formula & system & functional & remark & thermochemical threshold energy at 0 K [eV] \\
\hline
gas-phase dissociative ionization e⁻ + CoCp(PMe3) → CoCp + PMe3⁺ + 2 e⁻ & - & ωB97M-V//ωB97X-D3(BJ) & not checked against measurements & 9.65 \\
the gas-phase dissociative electron attachment e⁻ + Hf(NMe2)3(OSiH3) → Hf(NMe2)3⁻ + SiH3O & - & r2SCAN-D4//ωB97X-D3(BJ) & not checked against measurements & 5.88 \\
gas-phase ion-pair formation e⁻ + Pd(OH)(hfac) → Pd(hfac)⁺ + OH⁻ + e⁻ & hfac: hexafluoroacetylacetonato & B2GP-PLYP-D3(BJ)//ωB97X-D3(BJ) & not checked against measurements & 9.39 \\
the gas-phase dissociative ionization e⁻ + Si(nBu)F3 → Si(nBu)F2 + F⁺ + 2 e⁻ & - & CCSD(T)//ωB97X-D3(BJ) & not checked against measurements & 24.45 \\